First-principles data

We ran r²SCAN+rVV10 with HSE06 band edges on Bi incorporated on the Se sublattice in α-germanium monoselenide (Pnma, no. 62) (remark: this method missed its lab check on levels) and found that its zero-phonon line for electron capture in charge state 0 is 1.10 eV, its reorganisation energy λ for electron capture by a centre of charge 0 is 0.19 eV, its average phonon energy ⟨ħω⟩ for electron trapping at a defect of charge 0 is 14 meV, its lower-bound Huang-Rhys factor for capture of an electron by the defect with charge 0 is 13.2, its classical barrier for electron capture by multiphonon emission at a center of charge 0 is 1.13 eV and its photoluminescence linewidth at 300 K for recombination of a conduction-band electron with the defect in charge state 0 is 0.23 eV.